DFT results

| Formula | Symmetry | Method | Electron density of states mass [m_e] | Effective density of conduction states at 300 K [per cm³] | Distance to the next conduction band [eV] | Hole mass [m_e] | Hole density of states mass [m_e] | Effective density of valence states at 300 K [per cm³] |
|---|---|---|---|---|---|---|---|---|
| rubidium lithium titanium selenide RbLiTiSe3 | No. 15 | r2SCAN+rVV10 | 2.5 | 9.8e+19 | 0.44 | 0.55 | 0.66 | 1.4e+19 |